DFT results

At the DFT (r2SCAN) level, polar orthorhombic (Pca21) Hf0.5Zr0.5O2 with Al on 3.12% of the cation sites and Ta on 3.12% of the cation sites (0 GPa, Hf15Zr15AlTaO64 quasirandom supercell, single configuration) (remark: not checked against measurements) shows a B_VRH of 202 GPa and a Hill average of the shear modulus, μ_H of 107 GPa. At the r2SCAN+rVV10 level, monoclinic (P21/c) Hf0.75Zr0.25O2 with La on 12.5% of the cation sites and compensating vacancies on 3.12% of the O sites (stress-free, one quasi-random Hf21Zr7La4O62 cell) (remark: not checked against measurements) shows a B_VRH of 176 GPa and a Hill average of the shear modulus, μ_H of 83 GPa. According to DFT (r2SCAN), ZrO2 (polar orthorhombic Pca2₁) doped with Nd on 12.5% of the cation sublattice and charge-balanced by vacancies on 3.12% of O sites (0 GPa, Zr28Nd4O62 quasirandom supercell, single configuration) (remark: not checked against measurements; the polar phase is strongly distorted) has a B_VRH of 187 GPa and a Hill average of the shear modulus, μ_H of 82 GPa. According to r2SCAN+rVV10, (Sc, Ta)-codoped t-Hf0.5Zr0.5O2 (P42/nmc) with dopants on 12.5% and 12.5% of cation sites, respectively (0 GPa, Hf12Zr12Sc4Ta4O64 quasirandom supercell, single configuration) (remark: not checked against measurements) has a B_VRH of 152 GPa and a Hill average of the shear modulus, μ_H of 51 GPa.